Computed values

[LDA on r²SCAN+rVV10 geometries] T-phase (P42/nmc) HfO₂ (101) film with 6 layers of metal ions and vacuum on both sides, indexed on a 3.6 × 3.6 × 5.2 Å cell, with 2 H2O taken up on each face, doped with 1 Ti for Hf per 45 Å² cell, dopants in the outermost cation layer at the face with the lower vacuum level before doping (remark: the same calculation in r2SCAN+rVV10 missed its lab check; includes the doped film's leaving its phase): segregation energy ΔE_seg with respect to the slab's middle layers (negative values favour segregation) = -0.200 eV per Ti